Na6CdCl8 (Fm-3m) by an optimally tuned hybrid (PBE-based, with a spin-orbit correction) → theoretical difference between the minimum direct gap and the fundamental gap with the optimally tuned hybrid functional 0.00 eV
vanadyl arsenate (Cc) by r²SCAN → bulk modulus B 52 GPa
Li2Pr2Cu15 (01-12) (R-3m) by r²SCAN → workfunction 3.5 eV
ordered MgTe0.75S0.25 (Pmm2) by strained cells' levels (r²SCAN, without spin-orbit coupling) → hole deformation potential 3.3 eV
LiMnTiO4 (Imma) by r²SCAN+U → shear modulus of elasticity 68 GPa, Young's modulus 173 GPa
Ge2VO6 (C2/c) by r²SCAN+U with independent particles and r²SCAN+U's gap, at long wavelengths → Δn(ω→0) in the IPA 0.115, static refractive index in the independent-particle approximation 2.08
CuNiV4O12 (P-1) by r²SCAN+U → ΔH_f -2.0 eV atom⁻¹
TlV2Cl8 (C2/m) by r²SCAN → crystal density 2.87 g/cm^3, decomposition energy (negative if stable) 60 meV per atom, cohesive energy per atom 3.40 eV atom⁻¹, DOS at E_F 0.61 per eV per atom
SrO3 (Aea2) by r²SCAN → bulk modulus B 65 GPa
Cd2ZnSe3 (Imm2) by strained cells' stresses (r²SCAN+rVV10) → longitudinal elastic stiffness given to AMSET 83 GPa
Dy4CoCu3 (Pmm2) by r²SCAN → V/N 21 Å³ per atom
AgCuHgGeTe4 (I-4) by r²SCAN → V/N 30 Å³ per atom